Relaxed structures from a DFT study of interstitial O near the interface of Al2O3 on As-terminated In0.5Ga0.5As(001)

They can include metastable forms and reference structures, such as a clean host or a free molecule. Learned potentials proposed many of the starting structures, and made any amorphous part.

A periodic cell (Al116As112Ga48H8In48O163, charge -2), relaxed in HSE06:
495
Lattice="11.849 11.7451 0 -11.849 11.7451 0 -0.5169 -0.4714 31.2563" pbc="T T T"
As 4.175 4.706 0.213
As -10.918 12.465 0.221
As -3.917 13.795 0.248
As 7.944 13.824 0.226
As 4.169 16.504 0.22
As -1.2 4.828 0.342
As 0.667 6.503 0.283
As 0.99 12.473 0.278
As -3.735 19.476 0.282
H 5.269 5.745 0.407
As -3.765 7.734 0.386
As -1.206 16.571 0.424
H 5.26 17.543 0.424
As 3.422 9.359 0.488
As 0.651 18.241 0.507
As -8.403 9.345 0.636
As 9.594 9.688 0.649
As -2.239 9.675 0.696
In -0.052 2.767 1.529
In 5.731 8.736 1.475
In -6.092 8.731 1.589
Ga 2.687 11.44 1.622
Ga -9.195 11.474 1.609
In -0.039 14.48 1.572
In 5.731 14.694 1.647
Ga 8.508 11.75 1.738
In -6.129 14.707 1.668
Ga 2.569 5.756 1.798
In -0.082 8.534 1.802
Ga -3.327 11.736 1.758
Ga -2.799 5.889 1.889
Ga 2.62 17.472 1.903
Ga -2.849 17.669 1.885
In -0.16 20.353 1.884
As -7.727 13.066 3.007
As 4.138 13.061 3.01
As -4.466 4.396 3.116
As 4.148 7.212 3.124
As -1.775 13.135 3.12
As 10.081 13.14 3.09
As -4.475 16.149 3.128
As 1.414 4.14 3.248
As -4.617 10.181 3.225
As 7.21 10.162 3.168
As 4.171 18.944 3.203
As 1.393 10.094 3.281
As 1.417 15.861 3.296
As 1.387 21.876 3.303
As -1.668 7.297 3.495
As -1.715 19.04 3.521
In 5.685 5.749 4.646
In -0.254 11.6 4.633
In 11.577 11.626 4.648
In -6.203 11.679 4.648
In 5.664 11.668 4.635
Ga -9.008 14.493 4.649
Ga -3.165 14.574 4.599
Ga 8.69 14.567 4.585
Ga 2.796 8.628 4.675
Ga 2.855 14.464 4.673
In 5.721 17.463 4.682
Ga 2.789 20.389 4.695
In -0.121 5.641 4.757
Ga -3.185 8.747 4.752
Ga 8.623 8.761 4.752
In -0.132 17.39 4.767
As 4.167 4.226 6.143
As 7.263 7.226 6.147
As -7.729 10.166 6.147
As 4.125 10.159 6.132
As -10.435 13.046 6.102
As 1.416 13.023 6.11
As -4.539 13.105 6.095
As 7.321 13.098 6.087
As -1.819 4.237 6.152
As -4.559 7.224 6.151
As 1.449 7.171 6.175
As -1.805 10.188 6.193
As 10.026 10.193 6.187
As -1.824 15.985 6.166
As 4.175 15.956 6.159
As 1.438 18.924 6.179
In -0.174 2.777 7.581
Ga 2.791 5.698 7.613
Ga -3.175 5.753 7.604
In -6.131 8.703 7.625
In -0.188 8.658 7.602
In 5.709 8.707 7.634
Ga -9.101 11.601 7.627
Ga 2.758 11.585 7.629
Ga -3.18 11.654 7.609
Ga 8.669 11.659 7.615
In -6.099 14.536 7.636
In -0.171 14.514 7.581
In 5.763 14.52 7.64
Ga 2.794 17.445 7.61
Ga -3.189 17.506 7.605
In -0.201 20.414 7.602
As -4.527 4.291 9.095
As 1.398 4.256 9.068
As -1.808 7.213 9.083
As 4.132 7.183 9.069
As -10.46 10.131 9.094
As 1.397 10.12 9.099
As -4.526 10.174 9.083
As 7.322 10.178 9.086
As -7.714 13.067 9.096
As -1.784 13.082 9.067
As 4.142 13.059 9.098
As 10.066 13.089 9.067
As -4.536 16.039 9.1
As 1.402 16.002 9.064
As 4.137 18.932 9.063
As -1.815 18.965 9.083
Ga -3.129 2.825 10.526
Ga 2.765 2.805 10.548
In -0.232 5.702 10.531
Ga 2.76 8.616 10.547
In -0.201 11.609 10.549
Ga -3.136 14.563 10.522
Ga 2.777 14.555 10.544
In -0.229 17.453 10.524
Ga 2.762 20.371 10.536
In -0.205 -0.127 10.551
In 5.69 5.741 10.584
Ga -3.166 8.707 10.565
Ga 8.683 8.717 10.569
In -6.107 11.616 10.585
In 5.748 11.618 10.595
In 5.7 17.487 10.573
As 1.364 1.384 12.005
As -1.775 4.22 12.047
As -4.555 7.224 12.015
As 1.35 7.155 11.997
As -7.679 10.063 11.981
As 4.176 10.058 11.98
As -1.781 10.165 12.045
As -4.498 13.141 12.012
As 1.377 13.126 11.991
As 7.357 13.153 12.013
As -1.774 15.963 12.031
As 1.357 18.913 11.99
As -4.557 18.977 12.012
As 4.113 4.247 12.065
As 10.066 10.181 12.052
As 4.128 16 12.062
Ga -9.07 11.589 13.313
Ga 2.793 11.59 13.306
Ga -3.197 5.709 13.423
Ga -3.197 17.454 13.4
Ga 2.652 5.669 13.5
In -0.204 8.638 13.495
Ga -3.105 11.722 13.49
Ga 8.745 11.745 13.501
In -6.069 14.575 13.55
Ga 2.671 17.433 13.491
In -0.189 20.405 13.489
In -0.185 2.802 13.615
In -6.111 8.656 13.583
In 5.742 8.66 13.59
In -0.176 14.545 13.59
In 5.799 14.592 13.557
As 1.41 10.235 14.787
As -10.445 10.251 14.821
As -7.722 12.992 14.797
As 4.156 12.991 14.783
As -1.882 7.14 14.886
As 4 7.136 14.912
As -4.461 10.266 14.899
As 7.385 10.291 14.898
As -1.875 18.892 14.852
As 3.998 18.903 14.933
As -4.544 16.158 15.033
As -4.543 4.427 15.068
As -1.729 13.092 15.127
As 1.377 16.003 15.122
As -1.75 1.373 15.163
As 1.354 4.26 15.16
Ga -3.09 8.77 16.324
Ga 8.763 8.774 16.28
Ga -9.011 8.89 16.302
Ga 2.844 8.875 16.261
In -6.237 11.547 16.381
In 5.626 11.574 16.415
Ga -9.087 14.279 16.415
Ga 2.795 14.288 16.385
Ga -3.17 2.966 16.537
In 5.498 5.721 16.535
In -0.361 5.792 16.545
Ga -3.156 14.684 16.462
In -0.325 17.548 16.475
In -11.971 11.533 16.599
In -0.095 11.512 16.573
In 5.498 17.496 16.563
As 0.737 8.002 17.482
As 6.574 7.966 17.471
As 0.71 19.754 17.504
As -5.265 7.969 17.564
H -3.424 12.077 17.725
As 2.122 12.307 17.707
As -7.26 15.265 17.698
As 4.588 15.288 17.696
As 4.679 9.575 17.838
H 8.438 12.099 17.754
As -9.78 12.332 17.776
As -4.535 13.112 17.754
As 7.325 13.126 17.841
As -1.212 9.481 17.901
As -7.156 9.593 17.88
As -1.247 21.231 17.889
As -1.846 16.248 18.223
As -1.872 4.563 18.371
H 1.063 7.731 18.934
H 1.011 19.456 18.957
Al 3.052 3.938 19.411
Al 3.018 15.685 19.392
O 1.468 4.68 19.725
O -2.243 11.518 19.725
O 9.628 11.62 19.748
O 1.397 16.38 19.722
Al -0.16 15.481 19.844
O -4.908 17.627 19.772
O -4.947 5.927 19.914
Al 6.988 7.855 19.855
O -0.008 13.699 19.899
Al -0.133 3.852 19.985
Al -4.949 7.838 19.99
Al 1.578 12.807 19.994
Al -3.167 17.446 19.967
O 0.015 2.056 20.074
O 7.007 9.643 20.137
Al -10.292 12.833 20.082
Al -3.215 5.762 20.167
O -4.878 9.613 20.233
Al -4.389 13.492 20.184
O 4.569 12.027 20.287
O -7.303 12.072 20.316
Al 7.502 13.509 20.303
O 3.77 16.953 20.441
O -3.03 19.228 20.372
O 3.893 5.16 20.509
Al -3.491 10.683 20.537
Al 8.4 10.697 20.488
Al -1.449 12.821 20.468
O -2.724 14.098 20.492
O -9.058 14.217 20.545
O 2.785 14.19 20.491
Al -1.441 1.147 20.556
O -2.695 2.444 20.625
O -3.053 7.527 20.572
Al -6.195 10.812 20.65
Al 5.721 10.833 20.68
O -5.766 14.524 20.704
Al 5.541 5.742 20.822
Al 4.463 13.613 20.811
Al -7.353 13.675 20.786
O 6.049 14.428 20.76
Al -6.427 5.735 20.898
O -4.706 11.918 20.944
Al 2.211 5.847 20.994
O 5.555 7.516 21.023
O 7.198 11.904 21.017
Al 2.13 17.552 21.017
O -6.441 7.524 21.076
O 1.184 11.658 21.229
O 2.753 7.556 21.257
O -10.717 11.633 21.27
O 2.62 19.243 21.397
O 0.477 6.438 21.494
O -0.691 15.588 21.571
O -3.064 16.703 21.6
O 0.399 18.102 21.604
Al -1.982 19.994 21.646
O -0.677 4.041 21.697
Al -1.918 8.339 21.721
O -3.118 5.106 21.844
O -0.216 8.961 21.835
O 9.179 9.885 21.848
O -0.279 20.615 21.792
Al 4.249 8.322 21.92
O -2.644 9.947 21.9
Al -7.734 8.313 22.013
O -7.091 10.021 22.031
O 4.817 10.037 22.041
Al -2.488 15.049 22.01
Al -2.499 3.434 22.155
Al 1.211 7.903 22.224
O -1.327 0.733 22.305
O -1.364 12.553 22.251
Al 0.649 22.135 22.342
O 2.057 4.771 22.445
Al 0.75 10.464 22.363
O 5.862 16.711 22.361
O -5.575 16.872 22.368
Al 1.092 19.584 22.366
O -7.447 14.401 22.492
Al 6.106 15.034 22.49
Al -5.669 15.071 22.45
O 1.986 16.45 22.484
O -4.045 14.31 22.634
O 4.319 14.254 22.551
Al 0.191 16.7 22.624
Al 0.303 5.172 22.731
O 7.799 14.335 22.68
Al 2.744 3.242 22.827
Al 2.704 14.928 22.895
Al -3.899 17.626 22.912
O -9.9 9.397 23.003
O 2.032 9.415 22.954
O -2.565 18.921 22.971
O -2.243 7.354 23.216
Al 9.729 10.872 23.211
Al -2.025 10.968 23.217
Al -0.365 1.828 23.324
O 1.291 2.427 23.306
Al -3.514 6.101 23.306
Al -0.434 13.533 23.41
O 1.237 14.096 23.386
O 4.245 7.725 23.614
Al -6.996 10.956 23.586
Al 4.788 10.951 23.64
O -1.637 2.988 23.735
O -7.799 7.694 23.708
O -5.945 12.496 23.699
O -1.722 14.74 23.677
O 1.577 7.097 23.759
O -0.296 10.942 23.773
O 5.892 12.482 23.791
O -0.456 22.388 23.802
O -3.38 11.787 23.975
O 8.461 11.781 24.011
Al -4.37 13.226 23.997
Al 7.47 13.261 24.046
O -8.276 12.216 24.127
O 1.205 19.078 24.081
O -4.972 6.573 24.2
O 3.534 12.178 24.234
O -4.734 18.771 24.231
O -5.742 14.901 24.295
O -0.398 16.914 24.315
O -0.343 5.34 24.426
Al 2.708 8.468 24.383
O -5.614 10.005 24.362
O 6.124 9.995 24.41
Al -7.192 13.649 24.438
O 6.138 14.896 24.359
O -3.531 16.586 24.378
O -3.308 4.832 24.526
O 9.024 9.448 24.502
O -2.488 9.648 24.533
Al 4.626 13.637 24.492
Al -9.27 8.573 24.551
O -8.603 14.992 24.642
Al -3.041 19.473 24.606
O 3.188 14.981 24.684
Al -6.565 7.05 24.77
Al 5.433 7.177 24.773
Al -1.805 8.073 24.842
O -8.018 9.924 24.829
O 0.075 1.261 24.929
O 3.753 9.88 24.91
Al -1.886 16.033 24.89
Al -1.691 4.247 25.002
Al -5.152 4.799 24.991
Al -4.003 10.393 24.953
Al 7.706 10.469 24.964
O -0.089 13.155 25.137
Al -5.187 16.379 25.087
Al 1.56 2.274 25.235
O 5.08 5.48 25.234
Al 0.833 6.619 25.331
O -0.14 8.21 25.305
Al 1.505 14.067 25.308
O 4.984 17.15 25.333
Al 0.773 17.892 25.312
Al -11.967 11.368 25.378
Al -0.126 11.436 25.495
Al -8.772 11.379 25.671
Al 3.565 4.594 25.8
Al 2.969 11.329 25.783
O -3.924 13.448 25.774
O 7.92 13.41 25.828
Al 3.525 16.323 25.849
O -10.462 10.671 25.911
O 2.395 17.61 25.945
O 2.289 5.696 25.99
O 2.225 8.053 26.047
Al -6.441 9.784 25.959
Al 5.337 9.814 26.032
O -2.282 18.748 25.951
O 1.284 10.563 26.064
O -2.49 7.284 26.189
O -6.855 13.634 26.241
O 0.916 3.409 26.335
O -6.5 8.03 26.281
O 5.363 8.051 26.322
O -9.33 12.949 26.31
O 4.929 13.725 26.299
O 0.992 15.375 26.306
O 2.253 20.143 26.316
O -1.64 11.725 26.437
O 2.427 12.959 26.376
O -1.971 15.217 26.441
O -1.945 3.415 26.531
O 10.361 11.804 26.485
O -4.645 10.171 26.59
O 7.13 10.233 26.605
Al -2.282 13.412 26.555
Al -2.321 1.664 26.654
O -5.018 4.186 26.675
Al -5.267 14.078 26.737
Al 6.561 14.178 26.683
O -5.045 15.85 26.738
Al 0.82 8.905 26.849
O -7.369 11.025 26.861
O 4.439 11.086 26.89
O 0.264 18.478 26.909
O 0.359 6.738 27.322
Al -1.29 19.316 27.254
O -0.702 21.006 27.254
Al 1.152 21.265 27.334
O 3.634 3.791 27.411
Al 2.237 6.786 27.522
Al -8.309 13.74 27.521
O 3.495 15.597 27.478
Al 2.132 18.69 27.479
O -0.808 9.362 27.645
Al 3.505 13.775 27.574
Al -1.885 7.943 27.659
Al 1.093 3.578 28.029
Al -6.651 7.585 28.017
Al 10.651 10.838 27.988
Al 1.129 15.417 28.027
Al 5.229 7.604 28.063
Al -1.213 11.044 28.085
O 3.915 6.444 28.234
O 3.833 18.245 28.233
Al -5.107 4.84 28.288
Al -4.156 10.043 28.286
Al 7.708 10.017 28.264
O -2.474 13.681 28.333
Al -2.137 15.447 28.279
Al -5.076 16.577 28.346
O -2.447 1.913 28.435
Al -2.151 3.704 28.382
O 1.859 8.448 28.394
O 8.416 8.46 28.395
O -11.352 11.102 28.371
O 0.205 11.869 28.4
O -4.941 13.763 28.405
O 6.924 13.811 28.359
O -5.267 6.58 28.486
O -3.44 8.464 28.516
O -5.234 18.316 28.454
Al -7.087 11.178 28.622
Al 4.756 11.239 28.649
O 1.91 2.087 28.662
O -0.49 4.187 28.662
O 1.827 5.145 28.706
O 4.7 9.163 28.745
O 9.064 11.116 28.706
O 1.977 14 28.732
O -0.491 15.853 28.709
O -3.369 16.643 28.75
O 1.669 17.08 28.71
O 1.78 20.168 28.656
O -3.447 4.849 28.834
O -7.131 9.107 28.784
O -2.833 11.143 28.778
O -1.514 18.51 28.843
Al -0.069 5.925 28.94
O -7.37 13.039 28.888
O 4.498 13.078 28.916
Al 3.669 4.792 28.953
O -1.696 6.761 28.963
O -5.321 11.152 29.011
O 6.564 11.182 29.007
Al 3.635 16.621 28.98
O 2.94 11.116 29.142
Al -3.409 18.595 29.111
O -8.846 10.998 29.176
Al -3.83 12.59 29.196
Al 7.995 12.565 29.167
O -6.383 15.809 29.238
O 5.423 15.844 29.193
Al -3.529 6.761 29.283
Al -10.259 12.168 29.346
Al -0.092 17.491 29.346
Al 2.978 9.345 29.397
Al 1.543 12.337 29.366
Al -8.771 9.239 29.573
Al 5.718 14.11 29.649
Al -6.163 14.058 29.683
H -2.422 9.442 30.508
H -2.362 21.171 30.474
